Calculated properties

At the r2SCAN+rVV10 level, Ba6Zn7F26 (C2/m) shows a net magnetic moment μ of 0.00 μB per atom.